r2SCAN+rVV10 run on clean NiSi(010) (Pnma setting, b the shortest axis), surface Si atom (bonded to 4 Ni and Si, and to F of the adsorbate; 0.1 Å above the adsorbate-free surface's top heavy atom; one of 2 alike) beside reacted TaF5 (split into F4Ta (on Si) and F (on Si)), adsorption density 0.89 nm⁻² (remark: the thin slab distorts; the surface is metastable, as it has a lower form; other products may be lower) finished: shortest bond length Si-Ni = 2.26 Å, longest bond length Si-Ni = 2.43 Å, bond length Si-Si = 2.48 Å, bond length Si-F (to the adsorbate) = 1.62 Å